the gas-phase reaction HCHO → HCO + H was studied in ωB97M-V//PBE0-D3(BJ) (remark: not checked against measurements), where its enthalpy change for the reaction at 298 K equals 366.3 kJ/mol.